Simulation summary

PtAlSi (space group Pnma), wavelength: 633, thickness: 10 by PBE, from the optical spectrum -> plasma energy of the free electrons 6.08 eV
Mo5Si6 (space group I4/mmm, no. 139) by r2SCAN, from the optical spectrum -> plasma energy of the free electrons 5.61 eV